PbAl2O4 (Ama2), (010) surface | r²SCAN | surface energy 1.14 J/m²
Nd2Ni2In (Immm), (013) surface, no spin | r²SCAN | surface energy 1.17 J/m²
MoN (P63/mmc), (10-11) surface | r²SCAN | surface energy 2.14 J/m²
orthorhombic AlTa3C (010) (Cmcm) | r²SCAN | surface energy 2.61 J/m²
rhombohedral Zr3Ca2O8 (0001) (R-3m) | r²SCAN | surface energy 0.78 J/m²
cubic strontium titanium oxide (100) | r²SCAN | surface energy 1.19 J/m²
orthorhombic Zn5O4F2 (100) (Pnnm) | r²SCAN | surface energy 0.85 J/m²
CdZn3O4 (P63mc), (11-20) surface | r²SCAN | surface energy 1.03 J/m²
Mn3FeCo4Sb2 (R-3m), (11-20) surface | r²SCAN | surface energy 1.73 J/m²
hexagonal AlZrPt2 (10-11) (P63/mmc) | GGA-PBEsol | surface energy 2.19 J/m²
rhombohedral PaCsP2 (10-17) (R-3m) | r2SCAN+rVV10 | surface energy 0.65 J/m²
tetragonal GaNiLa (001) (P4/nmm), without spin polarization | GGA-PBEsol | surface energy 0.53 J/m²